Calculated properties

* clean (0001) surface of ruthenium, reaction Hf(NMe2)4 → Hf(NMe2)3* + NMe2* (Hf(NMe2)4 = tetrakis(dimethylamido)hafnium) at a full inhibitor layer of isopropanol (bound by iPrOH → C3H7O* + ½ H2; 3.8 per nm²), less one molecule per cell,, supercell area of 1.57 nm²: r²SCAN+rVV10 (remark: not checked against measurements; the inhibitors move aside, over an unknown barrier) reaction energy from the separated reactants to the adsorbed products -0.18 eV